Simulation summary

When the (001) surface of Ir2Co3 (Immm) (19.4 Å film) is calculated with GGA-PBE, the workfunction is 4.9 eV.
When a 2D sheet of 3R-tantalum carbosulfide (2 ML) is calculated with PBE+D3(BJ), the workfunction is 5.3 eV.
We ran AM05 on a (010)-oriented surface of ZrGe (zirconium monogermanide) (Pnma) (t<sub>film</sub> = 7.9 Å) and found that its workfunction is 3.5 eV.
We ran PBEsol+D3(BJ) on the β-tin-type indium antimonide(100) surface (t<sub>film</sub> = 14.5 Å) and found that its workfunction is 4.3 eV. In the lab, InSb (F-43m) shows a work function of 4.77 eV (300 K, photoelectric emission).